Simulation summary

crystal; case; theory; remark; result
otherwise clean Si(001)-2×1, strained by +1.5% in its plane; "reaction BH2* → BH* + H* (decomposition of an adsorbed fragment; the group's H moves to a surface Si atom that is three or more bonds from its site, and its B atom bonds to a surface Si atom that is two bonds from its site) at the two atoms of one dimer (Si-BH2 and Si-H), 2.44 nm² cell"; rev-vdW-DF2//r2SCAN+rVV10; "r2SCAN+rVV10 missed its lab check on barriers; a bare dimer is flat rather than buckled in some state; a spin crossing wasn't calculated; on this stretched face a flat dimer may be lower; other bonds change too; the surface rearranged as it relaxed"; "activation energy E_a 1.92 eV; barrier for the reverse reaction 2.32 eV"
β-Si3N4(0001) with mixed NH2 (6.0 per nm²) and NH (6.0 per nm²) termination; reaction N-H* + SiH3(NiPr2) → N-SiH3* + HNiPr2 (first ligand exchange), surface supercell of 1.50 nm²; rev-vdW-DF2//r2SCAN+rVV10; r2SCAN+rVV10 missed its lab check on barriers; "ΔE‡ (from the adsorbed state) 1.34 eV; TS energy vs. separated reactants 0.88 eV; backward barrier from the adsorbed products 1.49 eV; overall kinetic barrier for reaction and desorption (largest cumulative climb between any state and a later one) 1.34 eV"
NH2- and H-covered AlN(10-10), each outermost Al bearing one NH2 and each outermost N one H; reaction N-H* + ZrCp(NMe2)3 → N-Zr(C5H5)(NMe2)2* + HNMe2 (first ligand exchange), surface supercell of 0.93 nm²; RPBE//r2SCAN+rVV10; r2SCAN+rVV10 missed its lab check on barriers; "ΔE‡ (from the adsorbed state) 2.03 eV; TS energy vs. separated reactants 2.59 eV; backward barrier from the adsorbed products 0.20 eV"
clean GaN(11-20) surface; "reaction SiH4(g) → SiH3* + H* (dissociative adsorption; SiH3 goes to the N atom and H to the Ga atom) at two bonded surface atoms (bare Ga and bare N), surface supercell of 1.14 nm²"; ωB97M-V//r2SCAN+rVV10; r2SCAN+rVV10 missed its lab check on barriers; "ΔE‡ (from the adsorbed state) 0.40 eV; TS energy vs. separated reactants -0.16 eV; barrier for the reverse reaction 1.80 eV; overall barrier height, largest energy difference between any state and a later, higher one 0.40 eV"
clean tungsten (110) surface; "reaction [C4H10O3Si]H* + MoCl5 → [C4H10O3Si]MoCl4* + HCl at a full inhibitor layer of butyltrihydroxysilane (bound by Si(nBu)(OH)3 → SiC4H11O3* + ½ H2; 5.4 per nm²), supercell area of 1.48 nm²"; rev-vdW-DF2//r2SCAN+rVV10; "not checked against measurements; from a constrained structure, not a true saddle; the adsorbed precursor is ionized, so this holds only at about one per cell"; barrier height measured from the adsorbed state 2.57 eV
(101) face of α-cristobalite (SiO2) bearing 4.9 single silanols (≡Si–OH) per square nanometre; "reaction O-InMe2* + H → O-InMe(CH2)* + H2 (hydrogen abstraction by a radical; following O-H* + InMe3 → O-InMe2* + CH4; the grafted In is bonded to one O and one OH of the surface), simulation cell of area 1.63 nm²"; rev-vdW-DF2//r2SCAN+rVV10; not checked against measurements; "intrinsic activation energy (adsorbed state to transition state) 0.18 eV; energy of the transition state with respect to the infinitely separated reactants 0.17 eV; backward activation energy from the adsorbed product complex 0.34 eV; overall kinetic barrier (largest E_later − E_earlier over all pairs of states, counting desorption) 0.18 eV"
otherwise clean Si(001)-2×1, with one Ga atom just under the site; reaction Cl* + H* → HCl(g) (recombinative desorption) at the two atoms of one dimer (Si-Cl and Si-H), 2.36 nm² cell; r2SCAN+rVV10; "this method missed its lab check on barriers; a lower path may exist; no saddle was found"; activation energy E_a 2.82 eV
hydroxylated β-Ga2O3(010), with 5.8 terminal OH and 5.8 bridging OH per nm²; reaction O-H* + InCl3 → O-InCl2* + HCl (first ligand exchange), 1.37 nm² cell; HSE06-D3(BJ)//r2SCAN+rVV10; "r2SCAN+rVV10 missed its lab check on barriers; no saddle was found"; ΔE‡ (from the adsorbed state) 2.28 eV
hydroxylated MgO(111) at a bridging OH density of 13.1 nm⁻²; reaction OH* + CF3COOH → O2CCF3* + H2O (surface group's replacement), surface supercell of 0.91 nm²; RPBE//r2SCAN+rVV10; "not checked against measurements; a barrierless path may exist; a higher saddle may lie on the way; a lower path may exist; the saddle covers only a later part of the step; the saddle may be that of another motion"; "activation barrier from the start of the path 0.59 eV; TS energy vs. separated reactants 0.06 eV; reverse barrier relative to an intermediate state 0.39 eV"
clean Si(001)-(2×1) with one Sb substituted at the closest like top-layer site that is not bonded to the reaction site; reaction GeH4(g) → GeH3* + H* (dissociative adsorption) at the two atoms of one dimer (bare Si and bare Si), surface supercell of 2.36 nm²; rev-vdW-DF2//r2SCAN+rVV10; r2SCAN+rVV10 missed its lab check on barriers; "ΔE‡ (from the adsorbed state) 0.36 eV; TS energy vs. separated reactants -0.01 eV; barrier for the reverse reaction 2.22 eV"
amorphous Al2O3 with 7.2 OH per nm²; reaction O-H* + SiMe2Cl2 → O-SiMe2Cl* + HCl (SiMe2Cl2 = dichlorodimethylsilane), 1.11 nm² cell; r2SCAN+rVV10; "this method missed its lab check on barriers; one patch of a glass that a learned potential made; the slab has a lower form"; "barrier height measured from the adsorbed state 0.02 eV; apparent activation energy relative to the separated reactants -0.92 eV"
H-terminated 4H-SiC(0001); reaction SiHCl(g) + H* → SiH2Cl* (insertion in a surface bond) at a surface Si atom, surface supercell of 0.98 nm²; HSE06-D3(BJ)//r2SCAN+rVV10; not checked against measurements; "ΔE‡ (from the adsorbed state) 0.14 eV; TS energy vs. separated reactants -0.49 eV; barrier for the reverse reaction 1.72 eV"
Si0.5Ge0.5(100)-(2×1), with one Cl on each dimer atom; etch step (*Si)2(*SiCl)GeCl → the surface without it + GeCl2(g) (GeCl2 leaving, with its neighbour's Cl), at a site where one Ge atom starts bonded to Cl at 2.16, Si at 2.40, Si at 2.41, Si at 2.46 Å, 1.22 nm² cell; r2SCAN+rVV10; "this method missed its lab check on barriers; for the first to leave a perfect terrace; one random arrangement of the alloy; other bonds change too; the products lie above the transition state; the saddle covers only part of the step; the saddle may be that of another motion"; "energy barrier 4.02 eV; overall barrier height with desorption, max(E_j − E_i) for state j after state i 4.58 eV"
bare Rh(111); reaction aniline → C6H6N* + H* (by C-H scission), 0.99 nm² cell; RPBE//r2SCAN+rVV10; "r2SCAN+rVV10 missed its lab check on barriers; its electronic state is in doubt; r2SCAN+rVV10's magnetism here may be an artefact"; "barrier height measured from the adsorbed state 1.29 eV; apparent activation energy relative to the separated reactants 0.60 eV"
a-TiO2 with a surface OH coverage of 4.1 per nm²; reaction MoF6 → MoF5* + F*, supercell area of 1.46 nm²; rev-vdW-DF2//r2SCAN+rVV10; "r2SCAN+rVV10 missed its lab check on barriers; a lower path may exist; one patch of a glass that a learned potential made"; "barrier height measured from the adsorbed state 0.45 eV; apparent activation energy relative to the separated reactants -0.17 eV"
TiN(111), with a full layer of O in the places of the next N, and H on one O in three, carrying the product of Mo(CO)6 → Mo(CO)5* + CO; reaction Mo(CO)5* + H2 → Mo(CO)4(H2)* + CO, supercell area of 0.93 nm²; r2SCAN+rVV10; "not checked against measurements; the ligand could probably leave far faster unaided; the precursor's own reaction is doubtful; the saddle may be that of another motion"; "barrier height measured from the adsorbed state 1.19 eV; apparent activation energy relative to the separated reactants 1.08 eV"
hydroxyl-terminated hexagonal La2O3(0001) with a surface OH density of 10.0 nm⁻²; reaction O-H* + Hf(NEtMe)4 → O-Hf(NEtMe)3* + HNEtMe (first ligand exchange), surface supercell of 1.20 nm²; rev-vdW-DF2//r2SCAN+rVV10; "r2SCAN+rVV10 missed its lab check on barriers; crowded by its periodic images"; "ΔE‡ (from the adsorbed state) 0.25 eV; TS energy vs. separated reactants -1.26 eV; backward barrier from the adsorbed products 1.14 eV"
clean molybdenum (110) surface; "reaction AcOH → C2H3O* + O* + H* (in which further bonds part too; AcOH = acetic acid), supercell area of 1.12 nm²"; r2SCAN+rVV10; "this method missed its lab check on barriers; the adsorbed molecule has a nearly broken bond"; barrier height measured from the adsorbed state 0.53 eV
amorphous GeS2; reaction Ge-S + HF → Ge-F + H-S of one molecule with one Ge-S bond, at one 2.25 Å bond picked for a low transition state, with the attacked Ge bonded to 4 S, and the leaving S to 2 Ge at an angle of 104° to the bond; r2SCAN+rVV10; "barely checked against measurements; a learned potential made the glass; other bonds change too; probably about 0.2 eV too low, to judge by coupled cluster on molecules; the highest of 2 saddles; a higher saddle may lie on the way"; E_a (from the molecule's lowest state next to the bond) 0.18 eV
Si30B8O72 model of borosilicate glass with four B for every 15 Si; reaction B-O + NH3 → B-NH2 + H-O of one molecule with one B-O bond, at the bond with the lowest-energy activated complex found; PBE0-D3(BJ) on r2SCAN+rVV10 geometries; "barely checked against measurements; the glass is a bond-switching model; probably about 0.2 eV too low, to judge by coupled cluster on molecules"; E_a (from the molecule's lowest state next to the bond) 1.40 eV
borophosphosilicate glass with three B and two P to 14 Si (modelled as Si28B6P4O75); reaction P-O + H2O → P-OH + H-O of one molecule with one P-O bond, at one 1.56 Å bond picked as typical, with the attacked P bonded to 4 O, and the leaving O to 1 P and 1 Si at an angle of 147° to the bond; PBE0-D3(BJ) on r2SCAN+rVV10 geometries; "barely checked against measurements; the glass is a bond-switching model; other bonds change too; probably about 0.2 eV too low, to judge by coupled cluster on molecules; the highest of 2 saddles; the H passes by way of another atom; includes the molecule's move from another atom, where it may react more easily; a higher saddle may lie on the way"; E_a (from the molecule's lowest state next to the bond) 1.89 eV
amorphous MoO3 with 4.1 OH per nm² (a model of molybdenum's native oxide); reaction O-H* + MoOF4 → O-MoF4(OH)*, 1.46 nm² cell; HSE06-D3(BJ)//r2SCAN+rVV10; "r2SCAN+rVV10 missed its lab check on barriers; from a constrained structure, not a true saddle; one patch of a glass that a learned potential made"; "barrier height measured from the adsorbed state 1.29 eV; apparent activation energy relative to the separated reactants 0.43 eV"
bare Ru(0001); reaction AlH3(NMe3) → AlH2(NMe3)* + H* (AlH3(NMe3) = trihydrido(trimethylamine)aluminium), 1.01 nm² cell; rev-vdW-DF2//r2SCAN+rVV10; r2SCAN+rVV10 missed its lab check on barriers; "barrier height measured from the adsorbed state 0.10 eV; apparent activation energy relative to the separated reactants -3.99 eV"
Cu(100), with half a layer of Cl in fourfold hollows (c(2×2)); reaction H2 → H* + H* (on the surface's metal atoms), supercell area of 1.01 nm²; optB88-vdW//r2SCAN+rVV10; r2SCAN+rVV10 missed its lab check on barriers; "barrier height measured from the adsorbed state 1.83 eV; apparent activation energy relative to the separated reactants 1.77 eV"
(111)-oriented germanium in which every top surface atom carries one H atom; etch step (*Ge)3GeH + H2O(g) → (*Ge)2GeH(OH) + *GeH (H2O breaking the Ge-Ge back bond), in-plane cell area of 1.25 nm²; RPBE//r2SCAN+rVV10; r2SCAN+rVV10 missed its lab check on barriers; "barrier height ΔE‡ above the adsorbed pre-reaction complex 2.24 eV; E_TS (relative to separated reactants) 2.30 eV; reverse activation barrier 0.95 eV; ΔE‡_overall (maximum of E_j − E_i with state j after state i) 2.30 eV"
Ta2O5 in the amorphous state; reaction Ta-O + H2O → Ta-OH + H-O of one molecule with one Ta-O bond, at the bond with the lowest-energy activated complex found; r2SCAN+rVV10; "barely checked against measurements; a learned potential made the glass; probably about 0.2 eV too low, to judge by coupled cluster on molecules; the search is unsure in glasses with a metal; the attacked bond doesn't fully break; includes the molecule's move from another atom, where it may react more easily"; E_a (from the molecule's lowest state next to the bond) 0.37 eV
OH-terminated amorphous InGaZnO4 (6.9 OH/nm²); "reaction O-H* + O-AlMe(OiPr)* → (O)2Al(OiPr)* + CH4 (later ligand exchange; following O-H* + AlMe2(OiPr) → O-AlMe(OiPr)* + CH4; the grafted Al is bonded to two O of the surface), surface supercell of 1.16 nm²"; RPBE//r2SCAN+rVV10; "r2SCAN+rVV10 missed its lab check on barriers; one patch of a glass that a learned potential made"; "activation energy E_a 1.99 eV; reverse barrier relative to an intermediate state 1.69 eV"
hydroxylated ZnO (wurtzite) (0001), 5.6 bridging OH/nm^2; "reaction O-H* + O-GaEt2* → (O)2GaEt* + C2H6 (later ligand exchange; following O-H* + GaEt3 → O-GaEt2* + C2H6; the grafted Ga is bonded to one O and one OH of the surface), surface supercell of 1.08 nm²"; RPBE//r2SCAN+rVV10; "r2SCAN+rVV10 missed its lab check on barriers; may be largely strain; the polar slab has an unscreened field"; "activation energy E_a 1.05 eV; backward barrier from the adsorbed products 0.86 eV"
otherwise clean Si(001)-2×1, with one As atom in the nearest like top site that isn't bonded to the site; reaction H* + H* → H2(g) (recombinative desorption) at the two atoms of one dimer (Si-H and Si-H), 2.36 nm² cell; rev-vdW-DF2//r2SCAN+rVV10; r2SCAN+rVV10 missed its lab check on barriers; "activation energy E_a 2.41 eV; backward barrier from the adsorbed products 0.61 eV"
adsorbate-free Ta(110); reaction RuCp2 → Ru(C5H5)* + C5H5* (dissociative adsorption), surface supercell of 1.23 nm²; rev-vdW-DF2//r2SCAN+rVV10; "r2SCAN+rVV10 missed its lab check on barriers; a higher saddle may lie on the way; the saddle covers only a later part of the step"; "activation energy from an intermediate 0.39 eV; TS energy vs. separated reactants -2.79 eV; barrier for the reverse reaction 1.54 eV"
a-SiCN:H with 39 at.% H (modeled as Si36N22C28H54); reaction Si-CH3 + NH3 → Si-NH2 + CH4 of one molecule with one Si-CH3 bond, at the bond with the lowest-energy activated complex found; rev-vdW-DF2 on r2SCAN+rVV10 geometries; "barely checked against measurements; the glass is a bond-switching model; probably about 0.2 eV too low, to judge by coupled cluster on molecules"; E_a (from the molecule's lowest state next to the bond) 1.70 eV
bare monoclinic HfO2(001); etch step Br2(g) → Br (on 1 Hf and 1 O) + Br (on 2 Hf) (Br2 breaking its Br-Br bond), 1.06 nm² cell; r2SCAN+rVV10; "not checked against measurements; a higher saddle may lie on the way; the saddle covers only a later part of the step; the surface is metastable, as it has a lower form"; "barrier height measured from the adsorbed state 0.53 eV; E_TS relative to the separated reactants -1.12 eV"